DFT results

1. MnCaNaO₄ in Cmcm, orthorhombic: r2SCAN, with a whole hole absorption cross-section at the first O K-edge peak with a full core hole 0.913 Mb, position of the lowest-energy peak in the oxygen K-edge X-ray absorption spectrum calculated with a full 1s core hole 529.7 eV, first inflection point of the O K-edge with a full core hole 529.1 eV, O K-edge XANES main peak position with a full core hole 529.7 eV
2. Ni₅Se₄O₁₂Br₂ in P1̄, triclinic: r2SCAN, with a whole hole absorption cross-section at the first O K-edge peak with a full core hole 1.749 Mb, position of the lowest-energy peak in the oxygen K-edge X-ray absorption spectrum calculated with a full 1s core hole 532.44 eV, first inflection point of the O K-edge with a full core hole 531.9 eV, O K-edge XANES main peak position with a full core hole 532.4 eV